Calculated properties

4H-SiC (P63mc), B on Si's site next to Be on Si's site, 4H polytype, charge 0, spin 1/2, on the hexagonal site of Si and the hexagonal site of Si, about C1 symmetry, nucleus: C with 1 Be at 1.81 Å and 3 Si at 1.86 Å, 3.07 Å from the atom with the most spin by PBEsol on HSE06 geometries (remark: the cell is far too small for this state) => carbon-13 contact hyperfine coupling 3.32 MHz, axial component b of the carbon-13 hyperfine tensor (A∥ = a + 2b) 4.22 MHz, spin density integrated over the atom's Voronoi cell 0.040 electrons
cubic diamond (C), vacancy–magnesium defect pair (Vac_{C}–Mg_{C}), charge -1, spin 3/2, about C2h symmetry, nucleus: C with 4 C at 1.54 to 1.55 Å, 2.42 Å from the atom with the most spin, mean of 4 alike by DFT-HSE06 (remark: the ground state is unsure) => carbon-13 contact hyperfine coupling 7.96 MHz, axial component b of the carbon-13 hyperfine tensor (A∥ = a + 2b) 1.43 MHz, spin density integrated over the atom's Voronoi cell 0.030 electrons, local s-channel spin population (PAW-sphere projection) 0.004 electrons, PAW-sphere p spin population of the atom 0.020 electrons